BN, B PKA, hexagonal BN structure, bonded to 3 N, 192-atom cell at 0 K, at r2SCAN+rVV10's lattice, kicked about 3° off [-1010], 3° from pointing at a bonded neighbour, on a line that passes 0.1 Å from the N atom 1.4 Å ahead, one trajectory after a recoil of 39.1 eV; r2SCAN molecular dynamics; recoil atom displacement after 2.13 fs: 0.53 Å; recoil atom displacement after 3.02 fs: 0.68 Å; recoil atom displacement after 4.66 fs: 0.72 Å; recoil atom displacement after 6.96 fs: 0.60 Å; recoil atom displacement after 10 fs: 0.40 Å; recoil atom displacement after 16.06 fs: 0.31 Å
GaN (P6_3mc), Ga PKA, wurtzite structure, bonded to 4 N, 192-atom cell at 0 K, kicked along [0.91 -0.22 -0.69 -1], 48° from pointing at a bonded neighbour, on a line that passes 0.9 Å from the N atom 4.5 Å ahead, one trajectory after a recoil of 29.7 eV; r2SCAN molecular dynamics; recoil atom displacement after 6.21 fs: 0.55 Å; recoil atom displacement after 8.72 fs: 0.77 Å; recoil atom displacement after 11.3 fs: 0.98 Å; recoil atom displacement after 18.16 fs: 1.50 Å; recoil atom displacement after 25.73 fs: 2.02 Å; recoil atom displacement after 38.07 fs: 2.73 Å
Sb2Te3, Te PKA, tetradymite structure, bonded to 6 Sb, 140-atom cell at 0 K, at r2SCAN+rVV10's lattice, kicked about 3° off [10-10], 36° from pointing at a bonded neighbour, on a line that passes 1.9 Å from the Sb atom 2.6 Å ahead, one trajectory after a recoil of 10.9 eV; r2SCAN molecular dynamics; recoil atom displacement after 82.1 fs: 2.31 Å; recoil atom displacement after 118.16 fs: 2.69 Å; recoil atom displacement after 178.16 fs: 2.65 Å; recoil atom displacement after 260.66 fs: 1.98 Å; recoil atom displacement after 395.59 fs: 0.27 Å; recoil atom displacement after 590.59 fs: 0.40 Å
Si2N2O, Si PKA, sinoite structure, axes c < b < a, bonded to 3 N and 1 O, 200-atom cell at 0 K, kicked about 3° off the line of one of its bonds, towards that neighbour, 3° from pointing at a bonded neighbour, 97° from the c axis, on a line that passes 0.1 Å from the O atom 1.6 Å ahead, one trajectory after a recoil of 32.6 eV; r2SCAN molecular dynamics; recoil atom displacement after 37.39 fs: 0.47 Å; recoil atom displacement after 56.9 fs: 0.09 Å; recoil atom displacement after 82 fs: 0.45 Å; recoil atom displacement after 123.86 fs: 1.00 Å; recoil atom displacement after 184.96 fs: 0.67 Å; recoil atom displacement after 276.7 fs: 0.35 Å
InGaZnO4, O PKA, layered, Ga/Zn-ordered structure, axes b < a < c, bonded to 2 Ga and 2 Zn, 182-atom cell at 0 K, kicked along [0.73 1 0.09], 38° from pointing at a bonded neighbour, on a line that passes 0.5 Å from the O atom 3.2 Å ahead, one trajectory after a recoil of 15.7 eV; r2SCAN molecular dynamics (remark: may be off, as a trajectory didn't conserve energy well); recoil atom displacement after 28.78 fs: 2.47 Å; recoil atom displacement after 42.28 fs: 2.54 Å; recoil atom displacement after 63.67 fs: 3.03 Å; recoil atom displacement after 95.78 fs: 3.76 Å; recoil atom displacement after 140.77 fs: 4.00 Å; recoil atom displacement after 208.27 fs: 3.41 Å
WSe2, recoiling W atom, 2H polytype, bonded to 6 Se, 150-atom cell at 0 K, at r2SCAN+rVV10's lattice, kicked along [1 -0.71 -0.29 -0.73], 24° from pointing at a bonded neighbour, on a line that passes 1.0 Å from the Se atom 2.3 Å ahead, one trajectory after a recoil of 27.1 eV; r2SCAN molecular dynamics; recoil atom displacement after 1062.2 fs: 3.12 Å